double perovskite Sr2YSbO6, vacant Sb site (Va(Sb)), in the growth that favours it most | r2SCAN with HSE06 band edges (remark: further charges may be stable) | formation energy with Fermi level at valence band top (charge +3): 3.34 eV | formation energy with Fermi level at valence band top (charge +2): 4.28 eV | formation energy with Fermi level at valence band top (charge +1): 6.03 eV | formation energy with Fermi level at valence band top (charge 0): 7.95 eV | formation energy with Fermi level at valence band top (charge -1): 9.87 eV | formation energy with Fermi level at valence band top (charge -2): 12.66 eV
hexagonal Dy3CuGeSe7 (#173), vacant Dy site (Va(Dy)), in the growth that favours it most | r2SCAN with HSE06 band edges (remark: further charges may be stable) | formation energy with Fermi level at valence band top (charge +3): 2.84 eV | formation energy with Fermi level at valence band top (charge +1): 2.42 eV | formation energy with Fermi level at valence band top (charge -1): 3.55 eV | formation energy with Fermi level at valence band top (charge -2): 3.65 eV | formation energy with Fermi level at valence band top (charge -3): 4.67 eV
monoclinic Li3BN2 (#14), vacant Li site (Va(Li)), site 4e at 0.25 0.51 0.12, in the growth that favours it most | r2SCAN with HSE06 band edges (remark: further charges may be stable) | formation energy with Fermi level at valence band top (charge 0): 2.27 eV | formation energy with Fermi level at valence band top (charge -1): 3.18 eV
cubic VRuAs (#216), Ge substitutional on As (Ge(As)), in the growth that favours it most | r2SCAN with HSE06 band edges | formation energy with Fermi level at valence band top (charge 0): 1.34 eV | formation energy with Fermi level at valence band top (charge -1): 1.35 eV